compound, space group, system, method, remark, mean electron effective mass [electron masses], experiment
tetragonal Al2As2InP, "I-4m2, No. 119", +0.75% (001) biaxial strain, DFT (LDA), -, 0.11, -
zinc-blende ZnS, -, +1.5% (001) biaxial strain, optB88-vdW, -, 0.16, "unstrained ZnS (cubic, F-43m): electron mass = 0.34 m_e"
BeTe, F-43m, "+1% uniaxial strain along [111], other dimensions held", PBE+SOC, -, 0.36, -
trigonal CaMg2Sb2, "P-3m1, No. 164", at 1 gigapascals, DFT (LDA), -, 0.29, -
rhombohedral CNaOP, "R3m, No. 160", -, DFT (LDA), -, 1.34, -
cubic ordered Rb0.75K0.25I, "Pm-3m, No. 221", -, DFT-PBE, -, 0.35, -
tetragonal ordered ZnS0.5Te0.5, "P-4m2, No. 115", -, DFT-PBEsol, -, 0.12, -
tetragonal ordered Mg0.5Hg0.5S, "P-4m2, No. 115", +1% (001) biaxial strain, PBE+D3, -, 0.16, -
AlBP2, P-4m2, at 10 GPa, PBE+D3(BJ), -, 0.43, -
K4HBr3, Pm-3m, -, DFT-PBE, -, 0.83, -
GaInBP3, P3m1, -, DFT-PBEsol, doubtful: the gap is so narrow that the bands may be inverted, 0.14, -
AlBAs2, P-4m2, -1% biaxial strain in the (001) plane, DFT-r2SCAN, -, 0.43, -
cubic lithium selenide (Li2Se), "Fm-3m, No. 225", lattice parameters set to Li2S values, DFT-PBE, -, 0.35, -
tetragonal AsMgNa, "P4/nmm, No. 129", -1% (001) biaxial strain, DFT (LDA), -, 0.12, -
defect chalcopyrite zinc thiogallate, -, lattice parameters set to CdGa2S4 values, BLYP+D3(BJ), -, 0.22, -
perovskite cesium calcium fluoride, -, -, revPBE, -, 0.48, -
rutile GeO2, P42/mnm, -, r²SCAN+D3(BJ), -, 0.26, -
α-lithium oxide, -, -, DFT-PBEsol, -, 0.51, -
cubic antiperovskite Ca3NSb, -, "(111) in-plane biaxial strain of -3%, no out-of-plane cell relaxation", DFT-r2SCAN, -, 0.18, -
frankdicksonite (barium fluoride), -, -, GLLB-SC, -, 0.52, -
zinc-blende aluminum arsenide, -, at 1 gigapascals, DFT-r2SCAN, -, 0.31, AlAs (F-43m) at ambient pressure: electron mass = 0.71 m_e (low temperature)
wurtzite zinc oxide, -, -, GLLB-SC, -, 0.24, "electron mass = 0.27 m_e (hexagonal, 300 K)"
zinc-blende cadmium telluride, "F-43m, No. 216", -, revPBE+D3(BJ), -, 0.07, "electron mass = 0.096 m_e (zincblende, 298 K)"
hexagonal lanthanum oxysulfide, -, at 16 gigapascals, DFT-PBEsol, doubtful, 0.87, -